First-principles data

## reduced-density amorphous InGaZnO4 (ρ = 4.75 g cm⁻³), In atom (neighbours O at 2.10, 2.10, 2.22, 2.23, 2.23 and 2.24 Å; nearest metal Ga at 3.02 Å; 5.2 Å from the defect) at an O vacancy holding one H (charge 0; as H on metal; the missing O was bonded to 1 In, 1 Ga and 1 Zn; nearest metals In at 2.1 Å, Zn at 2.1 Å, Ga at 3.0 Å, Ga at 3.5 Å and Zn at 3.7 Å)
HSE06 on r2SCAN geometries results
remark: a learned potential made the glass; this form is never the stable one in HSE06
local s spin magnetization inside the PAW sphere: 0.002 electrons
spin-up minus spin-down p occupancy of the atom's PAW sphere: 0.002 electrons
l = 2 spin population in the atom's PAW augmentation sphere: 0.001 electrons